Simulation summary

KBaRuO4 (P4/nmm, #129)
functional: r²SCAN+rVV10
density: 5.52 g/cm³
energy above competing phases: 10 meV/atom
cohesive energy: 4.99 eV/atom

TaIBr4 (C2/m)
functional: HSE
calculated band gap: 2.4 eV

YCuIn (P-62m, #189), no spin
functional: r²SCAN
energy of formation: -0.5 eV/atom

CaFeMo2O8 (Immm, #71)
functional: r²SCAN+U
density: 2.84 g/cm³
energy above competing phases: 243 meV/atom